Calculated properties

We ran r2SCAN meta-GGA on a Ti4NbBi4(100) slab in I4/m (Bi termination above Ti) and found that its surface formation energy is 0.55 J m-2.
When a Zr10Al6O(0001) slab in P-31m (half a plane of Zr termination above Zr3Al3) is calculated with r2SCAN meta-GGA, the surface formation energy is 1.73 J m-2.
We ran r2SCAN meta-GGA on the (001) surface of LaPdGa6 in P4/mmm (ending in half a plane of La over Ga) and found that its surface formation energy is 1.16 J m-2.
When a Ba2ScInS5(010) slab in Cmc2_1 (S termination above InS) is calculated with r²SCAN+rVV10, the surface formation energy is 0.59 J m-2.